First-principles data

Task: estimate the DFT-r2SCAN result for intermetallic Ba2Cu2Zn3 (space group C2/m).
Answer: shear modulus 16.3 GPa, tensile modulus 43.9 GPa, Poisson's ratio ν 0.34, ρ 6.24 g/cc, bulk modulus −V(∂P/∂V) 46.0 GPa and universal elastic anisotropy index 3.5

Q: What does r2SCAN+rVV10 give for MgMnIn4Se8 (magnesium manganese indium selenide) (space group R3m)?
A: The shear modulus is 20.4 GPa, the tensile modulus is 55.2 GPa, the Poisson's ratio ν is 0.35, the ρ is 5.44 g/cc, the bulk modulus −V(∂P/∂V) is 61.9 GPa and the universal elastic anisotropy index is 2.0.

Task: estimate the DFT-r2SCAN result for ScMnNiP2 (scandium manganese nickel phosphide) (space group I-4m2).
Answer: shear modulus 62.6 GPa, tensile modulus 162 GPa, Poisson's ratio ν 0.30, ρ 5.41 g/cc, bulk modulus −V(∂P/∂V) 134 GPa and universal elastic anisotropy index 0.12

Task: estimate the DFT-r2SCAN result for intermetallic Mg5Au3 (space group I4/mcm).
Answer: shear modulus 32.4 GPa, tensile modulus 85.1 GPa, Poisson's ratio ν 0.31, ρ 7.90 g/cc, bulk modulus −V(∂P/∂V) 76.2 GPa and universal elastic anisotropy index 1.3

Task: estimate the r2SCAN+rVV10 result for La4 Pd1 S1 Se2 (space group P2/m).
Answer: shear modulus 30.7 GPa, tensile modulus 80.8 GPa, Poisson's ratio ν 0.32, ρ 6.44 g/cc, bulk modulus −V(∂P/∂V) 72.6 GPa and universal elastic anisotropy index 0.62

Q: What does DFT-r2SCAN give for LaMg2MnN4 (space group Pmn21)?
A: The shear modulus is 43.4 GPa, the tensile modulus is 116 GPa, the Poisson's ratio ν is 0.34, the ρ is 4.50 g/cc, the bulk modulus −V(∂P/∂V) is 120 GPa and the universal elastic anisotropy index is 0.68.

Q: What does DFT-r2SCAN give for F2 H3 K3 O8 S2 (space group C2)?
A: The shear modulus is 11.3 GPa, the tensile modulus is 29.2 GPa, the Poisson's ratio ν is 0.30, the ρ is 2.39 g/cc, the bulk modulus −V(∂P/∂V) is 23.6 GPa and the universal elastic anisotropy index is 0.39.

Q: What does DFT-r2SCAN give for RhIrGe2 (rhodium iridium germanide) (space group Pmn2_1)?
A: The shear modulus is 66.3 GPa, the tensile modulus is 177 GPa, the Poisson's ratio ν is 0.33, the ρ is 11.9 g/cc, the bulk modulus −V(∂P/∂V) is 165 GPa and the universal elastic anisotropy index is 2.0.

Q: What does DFT-r2SCAN give for CaAg4P2 (calcium silver phosphide) (space group Cmmm)?
A: The shear modulus is 28.6 GPa, the tensile modulus is 77.3 GPa, the Poisson's ratio ν is 0.35, the ρ is 6.89 g/cc, the bulk modulus −V(∂P/∂V) is 86.5 GPa and the universal elastic anisotropy index is 0.15.

Task: estimate the r2SCAN+U+rVV10 result for Br3 Fe1 H4 N1 (space group P1).
Answer: shear modulus 6.7 GPa, tensile modulus 18.0 GPa, Poisson's ratio ν 0.34, ρ 3.52 g/cc, bulk modulus −V(∂P/∂V) 18.2 GPa and universal elastic anisotropy index 2.3

Q: What does r2SCAN+rVV10 give for GeB2O5 (space group P1)?
A: The shear modulus is 19.1 GPa, the tensile modulus is 46.8 GPa, the Poisson's ratio ν is 0.22, the ρ is 2.87 g/cc, the bulk modulus −V(∂P/∂V) is 15.9 GPa and the universal elastic anisotropy index is 12.

Q: What does DFT-r2SCAN give for intermetallic Sr2LaNi4Ga2 (space group C2/m)?
A: The shear modulus is 22.2 GPa, the tensile modulus is 58.3 GPa, the Poisson's ratio ν is 0.31, the ρ is 6.17 g/cc, the bulk modulus −V(∂P/∂V) is 49.5 GPa and the universal elastic anisotropy index is 1.7.

Q: What does DFT-r2SCAN give for Ti5Pd4P4 (titanium palladium phosphide) (space group I4/m)?
A: The shear modulus is 75.8 GPa, the tensile modulus is 199 GPa, the Poisson's ratio ν is 0.31, the ρ is 6.96 g/cc, the bulk modulus −V(∂P/∂V) is 176 GPa and the universal elastic anisotropy index is 0.58.

Q: What does DFT-r2SCAN give for Cu5 Ge2 S7 (space group C2)?
A: The shear modulus is 35.7 GPa, the tensile modulus is 93.9 GPa, the Poisson's ratio ν is 0.32, the ρ is 4.51 g/cc, the bulk modulus −V(∂P/∂V) is 84.8 GPa and the universal elastic anisotropy index is 0.89.

Q: What does r2SCAN+rVV10 give for Ag2HgSnTe2S2 (space group C2)?
A: The shear modulus is 12.9 GPa, the tensile modulus is 35.1 GPa, the Poisson's ratio ν is 0.36, the ρ is 6.29 g/cc, the bulk modulus −V(∂P/∂V) is 43.2 GPa and the universal elastic anisotropy index is 1.3.

Q: What does DFT-r2SCAN give for Fe3Ni (space group P2/m)?
A: The shear modulus is 82.0 GPa, the tensile modulus is 215 GPa, the Poisson's ratio ν is 0.31, the ρ is 8.16 g/cc, the bulk modulus −V(∂P/∂V) is 187 GPa and the universal elastic anisotropy index is 1.3.

Task: estimate the r2SCAN+rVV10 result for BaAu2As4 (barium gold arsenide) (space group Fddd).
Answer: shear modulus 13.6 GPa, tensile modulus 37.0 GPa, Poisson's ratio ν 0.36, ρ 7.91 g/cc, bulk modulus −V(∂P/∂V) 40.1 GPa and universal elastic anisotropy index 4.9

Q: What does DFT-r2SCAN give for intermetallic Ta2Mn3Al (space group P6_3/mmc)?
A: The shear modulus is 122 GPa, the tensile modulus is 282 GPa, the Poisson's ratio ν is 0.16, the ρ is 10.7 g/cc, the bulk modulus −V(∂P/∂V) is 137 GPa and the universal elastic anisotropy index is 0.02.

Q: What does DFT-r2SCAN give for La3Nb2N6 (lanthanum niobium nitride) (space group I4/mmm)?
A: The shear modulus is 83.2 GPa, the tensile modulus is 214 GPa, the Poisson's ratio ν is 0.28, the ρ is 6.81 g/cc, the bulk modulus −V(∂P/∂V) is 165 GPa and the universal elastic anisotropy index is 0.30.

Q: What does DFT-r2SCAN give for Ti8Se3 (titanium selenide) (space group C2/m)?
A: The shear modulus is 70.4 GPa, the tensile modulus is 178 GPa, the Poisson's ratio ν is 0.26, the ρ is 5.64 g/cc, the bulk modulus −V(∂P/∂V) is 124 GPa and the universal elastic anisotropy index is 0.18.

Task: estimate the DFT-r2SCAN result for intermetallic ScPt2 (space group I4_1/amd).
Answer: shear modulus 83.0 GPa, tensile modulus 217 GPa, Poisson's ratio ν 0.31, ρ 14.8 g/cc, bulk modulus −V(∂P/∂V) 188 GPa and universal elastic anisotropy index 0.21

Task: estimate the DFT-r2SCAN result for intermetallic TiTa2Ru3 (space group P4/mmm).
Answer: shear modulus 90.0 GPa, tensile modulus 242 GPa, Poisson's ratio ν 0.34, ρ 12.9 g/cc, bulk modulus −V(∂P/∂V) 254 GPa and universal elastic anisotropy index 0.17

Q: What does DFT-r2SCAN give for MgV2O6 (magnesium vanadium oxide) (space group Amm2)?
A: The shear modulus is 21.0 GPa, the tensile modulus is 57.1 GPa, the Poisson's ratio ν is 0.36, the ρ is 2.77 g/cc, the bulk modulus −V(∂P/∂V) is 63.3 GPa and the universal elastic anisotropy index is 6.3.

Task: estimate the DFT-r2SCAN result for Ba2Pt6GaSi (barium platinum gallium silicide) (space group R-3m).
Answer: shear modulus 30.5 GPa, tensile modulus 84.2 GPa, Poisson's ratio ν 0.38, ρ 12 g/cc, bulk modulus −V(∂P/∂V) 117 GPa and universal elastic anisotropy index 1.3

Task: estimate the DFT-r2SCAN result for intermetallic La2Au4ZnGa3 (space group P-4m2).
Answer: shear modulus 29.7 GPa, tensile modulus 81.1 GPa, Poisson's ratio ν 0.37, ρ 10.7 g/cc, bulk modulus −V(∂P/∂V) 101 GPa and universal elastic anisotropy index 0.71

Task: estimate the r2SCAN+U result for AgMnF6 (silver manganese fluoride) (space group P-1).
Answer: shear modulus 17.6 GPa, tensile modulus 45.1 GPa, Poisson's ratio ν 0.28, ρ 4.53 g/cc, bulk modulus −V(∂P/∂V) 32.3 GPa and universal elastic anisotropy index 4.6

Q: What does r2SCAN+rVV10 give for C10H8MnO6 (space group C2/c)?
A: The shear modulus is 6.1 GPa, the tensile modulus is 16.2 GPa, the Poisson's ratio ν is 0.32, the ρ is 1.84 g/cc, the bulk modulus −V(∂P/∂V) is 10.5 GPa and the universal elastic anisotropy index is 5.9.

Task: estimate the DFT-r2SCAN result for Ni3Ir3Ga2 (space group Pmmm).
Answer: shear modulus 76.2 GPa, tensile modulus 207 GPa, Poisson's ratio ν 0.36, ρ 14.5 g/cc, bulk modulus −V(∂P/∂V) 241 GPa and universal elastic anisotropy index 5.7

Task: estimate the DFT-r2SCAN result for intermetallic Ta2V3W (space group R-3m).
Answer: shear modulus 93.1 GPa, tensile modulus 246 GPa, Poisson's ratio ν 0.32, ρ 12.5 g/cc, bulk modulus −V(∂P/∂V) 230 GPa and universal elastic anisotropy index 0.03

Q: What does DFT-r2SCAN give for intermetallic TiCo4Ir (space group F-43m)?
A: The shear modulus is 96.2 GPa, the tensile modulus is 253 GPa, the Poisson's ratio ν is 0.31, the ρ is 10.9 g/cc, the bulk modulus −V(∂P/∂V) is 228 GPa and the universal elastic anisotropy index is 0.02.

Q: What does r2SCAN+rVV10 give for F8 Nb2 O1 (space group P2/c)?
A: The shear modulus is 7.1 GPa, the tensile modulus is 18.6 GPa, the Poisson's ratio ν is 0.30, the ρ is 3.77 g/cc, the bulk modulus −V(∂P/∂V) is 13.7 GPa and the universal elastic anisotropy index is 2.6.

Q: What does DFT-r2SCAN give for intermetallic In3GaSn4 (space group P4/mmm)?
A: The shear modulus is 5.2 GPa, the tensile modulus is 15.1 GPa, the Poisson's ratio ν is 0.45, the ρ is 7.16 g/cc, the bulk modulus −V(∂P/∂V) is 47.2 GPa and the universal elastic anisotropy index is 11.